Relaxed structures from a DFT study of C on B's site next to Mg on B's site in BN (F-43m)

They can include metastable forms and reference structures, such as a clean host or a free molecule. Learned potentials proposed many of the starting structures, and made any amorphous part.

A periodic cell (B126CMgN128, charge -2), relaxed in r2SCAN:
256
Lattice="-7.2192 7.2192 7.2192 7.2192 -7.2192 7.2192 7.2192 7.2192 -7.2192" pbc="T T T"
N 6.181 6.187 -4.635
N 8.11 4.512 -4.503
N 4.517 8.117 -4.493
B 5.388 5.381 -3.65
B 7.216 3.612 -3.608
B 9.038 5.397 -3.569
N 8.119 2.704 -2.699
N 6.315 4.5 -2.711
N 9.955 4.482 -2.692
N 4.486 6.284 -2.723
N 8.249 6.174 -2.559
N 6.119 8.241 -2.509
B 7.221 1.806 -1.804
B 5.417 3.61 -1.811
B 9.033 3.596 -1.79
B 3.598 5.403 -1.812
B 7.248 5.379 -1.775
B 5.327 7.184 -1.791
B 3.596 9.03 -1.779
B 1.804 10.831 -1.792
N 8.122 0.903 -0.9
N 2.712 2.714 -0.916
N 6.321 2.703 -0.902
N 9.935 2.695 -0.891
N 4.51 4.507 -0.908
N 8.13 4.468 -0.861
N 2.697 6.313 -0.905
N 6.31 6.278 -0.887
N 4.445 8.081 -0.882
N 2.698 9.932 -0.889
B 5.647 8.787 -0.205
B -0.002 0.002 0.006
B 7.218 0 -0.001
B 1.815 1.818 -0.013
B 5.422 1.808 -0.007
B 9.028 1.797 0.008
B 3.616 3.616 -0.009
B 7.227 3.592 0.016
B 1.804 5.423 -0.009
B 5.415 5.403 0.004
B 9.037 5.393 0.02
B 3.588 7.227 0.022
B 1.803 9.028 0.008
B 7.224 7.158 0.05
N 0.893 -0.891 0.902
N 4.511 -0.895 0.905
N 8.118 -0.902 0.901
N -0.9 0.901 0.899
N 2.748 0.914 0.859
N 6.318 0.903 0.904
N 9.928 0.898 0.908
N 4.531 2.715 0.887
N 8.125 2.693 0.918
N 0.911 2.753 0.858
N -0.9 4.518 0.901
N 2.719 4.529 0.885
N 6.322 4.501 0.913
N 9.938 4.498 0.917
N 0.901 6.328 0.893
N 4.512 6.317 0.909
N 8.136 6.278 0.928
N 2.693 8.128 0.914
N 0.896 9.927 0.905
N 6.342 8.072 0.959
N 4.447 9.979 0.969
B 3.597 -1.794 1.818
B 7.208 -1.804 1.804
B 5.409 0.003 1.807
B 9.021 -0.005 1.804
B 12.614 -0.035 1.788
B 1.829 0.051 1.781
B 0.043 1.839 1.779
B 3.629 1.825 1.787
B 7.219 1.798 1.812
B 10.839 1.799 1.819
B -1.79 3.605 1.817
B 1.824 3.636 1.787
B 5.422 3.613 1.805
B 9.029 3.599 1.817
B 0.01 5.424 1.798
B 3.618 5.425 1.801
B 7.223 5.398 1.821
B -1.802 7.219 1.807
B 1.805 7.231 1.805
B 5.41 7.22 1.823
B -0.002 9.026 1.804
B 3.613 9.058 1.802
B 1.797 10.84 1.818
B -0.037 12.618 1.791
N 1.06 1.07 2.544
N 4.507 -2.691 2.726
N 2.703 -0.889 2.716
N 6.313 -0.899 2.71
N 9.918 -0.908 2.702
N 4.514 0.908 2.705
N 8.12 0.899 2.711
N -0.891 2.714 2.714
N 6.318 2.704 2.712
N 9.928 2.705 2.717
N 2.774 2.756 2.668
N -2.704 4.515 2.713
N 0.914 4.546 2.675
N 4.531 4.527 2.704
N 8.124 4.502 2.72
N -0.9 6.325 2.704
N 2.713 6.329 2.702
N 6.322 6.309 2.721
N 0.898 8.125 2.709
N 4.51 8.126 2.715
N -0.909 9.922 2.703
N 2.688 9.93 2.729
B 3.614 -3.615 3.619
B 5.403 -1.801 3.614
B 9.017 -1.808 3.604
B 3.595 0.01 3.614
B 7.214 -0.001 3.61
B 10.825 -0.006 3.609
Mg 0.013 0.071 3.632
B 5.408 1.804 3.611
B 9.025 1.802 3.616
B 1.823 1.886 3.567
B -3.618 3.624 3.623
B 0.048 3.6 3.616
B 3.626 3.632 3.594
B 7.219 3.604 3.618
B -1.794 5.417 3.61
B 1.814 5.422 3.597
B 5.421 5.418 3.613
B 9.022 5.414 3.62
B -3.608 7.217 3.613
B 0.002 7.222 3.607
B 3.612 7.228 3.607
B 7.22 7.216 3.616
B -1.807 9.024 3.605
B 1.801 9.031 3.615
B 5.415 9.022 3.609
B -1.818 1.85 3.663
N 0.992 2.79 4.407
N 6.313 -2.706 4.513
N 9.914 -2.716 4.505
N 4.509 -0.899 4.521
N 8.117 -0.901 4.508
N 2.701 0.906 4.509
N 6.314 0.9 4.512
N 9.921 0.902 4.515
N 4.511 2.708 4.509
N 8.121 2.704 4.517
N -2.738 2.751 4.526
N -4.52 4.521 4.519
N -0.897 4.53 4.503
N 2.732 4.541 4.499
N 6.317 4.508 4.516
N -2.706 6.32 4.512
N 0.904 6.324 4.506
N 4.519 6.325 4.512
N 8.121 6.316 4.517
N -4.512 8.121 4.512
N -0.901 8.123 4.508
N 2.707 8.124 4.514
N -2.711 9.922 4.506
B 7.218 -5.415 5.415
B 5.415 -3.613 5.416
B 9.019 -3.608 5.406
B 3.613 -1.809 5.427
B 7.216 -1.801 5.409
B 1.805 -0.021 5.424
B 5.407 0 5.417
B 9.021 0 5.415
B 3.59 1.801 5.407
B 7.216 1.8 5.413
B -1.807 3.65 5.412
B 1.786 3.594 5.357
B 5.407 3.602 5.411
B -3.612 5.419 5.425
B 0.002 5.416 5.408
B 3.609 5.419 5.401
B 7.217 5.412 5.42
B -5.414 7.22 5.419
B -1.8 7.222 5.41
B 1.803 7.219 5.409
B 5.416 7.219 5.415
B -3.606 9.025 5.409
B 3.615 9.019 5.417
C -0.473 1.516 5.873
N 8.123 -6.313 6.314
N 6.317 -4.511 6.315
N 4.517 -2.711 6.327
N 8.118 -2.696 6.303
N 6.315 -0.901 6.317
N 4.509 0.9 6.318
N 8.118 0.903 6.316
N 2.692 2.7 6.305
N 6.313 2.697 6.309
N -0.912 2.819 6.339
N -2.712 4.528 6.328
N 0.907 4.524 6.306
N 4.503 4.505 6.307
N 8.117 4.512 6.319
N -4.513 6.323 6.317
N -0.902 6.324 6.316
N 2.701 6.321 6.306
N 6.313 6.313 6.316
N -2.696 8.124 6.304
N 4.513 8.119 6.317
N 2.726 -0.9 6.357
N 0.839 0.886 6.356
B 5.421 -5.42 7.226
B 3.619 -3.62 7.231
B 7.225 -3.594 7.205
B 5.418 -1.806 7.226
B 3.613 -0.004 7.23
B 7.219 0.003 7.216
B 1.775 1.814 7.205
B 5.407 1.799 7.213
B 0.002 3.641 7.22
B 3.591 3.599 7.203
B 7.211 3.598 7.211
B -5.423 5.424 7.233
B -1.809 5.421 7.225
B 1.799 5.412 7.202
B 5.402 5.403 7.208
B -3.597 7.228 7.208
B 3.599 7.212 7.208
B -3.602 3.603 7.26
N 4.52 -4.518 8.131
N 4.518 -0.902 8.132
N 2.691 0.898 8.118
N 6.314 0.903 8.119
N 0.888 2.709 8.12
N 4.498 2.695 8.111
N -4.533 4.533 8.132
N -0.909 4.525 8.127
N 2.692 4.504 8.111
N 6.306 4.479 8.09
N 4.476 6.31 8.09
B 3.618 -1.81 9.033
B 1.804 -0.009 9.03
B -0.012 1.798 9.034
B 3.595 1.799 9.016
B -1.842 3.6 9.015
B 1.791 3.605 9.017
B 5.4 3.594 9.01
B 3.593 5.401 9.009
N 2.71 -0.905 9.933
N 0.904 0.897 9.934
N 4.506 0.901 9.923
N -0.909 2.706 9.929
N 2.691 2.695 9.922
N 0.894 4.511 9.924
N 4.473 4.471 9.913
B 1.799 1.798 10.829
B -0.011 3.607 10.824
B 3.593 3.594 10.817
N -0.899 0.901 11.734
N -2.7 2.7 11.735
N 0.898 2.706 11.729
